First-principles data

Task: estimate the a fit to the RPA's screening (on r2SCAN's bands) result for hexagonal yttrium indium oxide in P6$_3$cm.
Answer: range-separation parameter of the model dielectric function 1.39 Å⁻¹

Task: estimate the a fit to the RPA's screening (on r2SCAN's bands) result for 3R-copper aluminum oxide.
Answer: range-separation parameter of the model dielectric function 1.40 Å⁻¹

Task: estimate the a fit to the RPA's screening (on r2SCAN's bands) result for chalcopyrite CdSiSb$_2$.
Answer: range-separation parameter of the model dielectric function 1.14 Å⁻¹

Q: What does a fit to the RPA's screening (on r2SCAN's bands) give for TiO2 in P-3m1?
A: The range-separation parameter of the model dielectric function is 1.37 Å⁻¹.

Q: What does a fit to the RPA's screening (on r2SCAN's bands) give for scandium tellurate in P2$_1$2$_1$2$_1$?
A: The range-separation parameter of the model dielectric function is 1.43 Å⁻¹.

Task: estimate the a fit to the RPA's screening (on r2SCAN's bands) result for RbCu$_2$TaTe$_4$ in Ama2.
Answer: range-separation parameter of the model dielectric function 1.16 Å⁻¹

Q: What does a fit to the RPA's screening (on r2SCAN's bands) give for Li$_4$GaSbO$_6$ in C2?
A: The range-separation parameter of the model dielectric function is 1.44 Å⁻¹.

Q: What does a fit to the RPA's screening (on r2SCAN's bands) give for Ba2InSbO6 in Fm-3m?
A: The range-separation parameter of the model dielectric function is 1.44 Å⁻¹.

Task: estimate the a fit to the RPA's screening (on r2SCAN's bands) result for Cu$_2$GaBS$_4$ in I-4.
Answer: range-separation parameter of the model dielectric function 1.34 Å⁻¹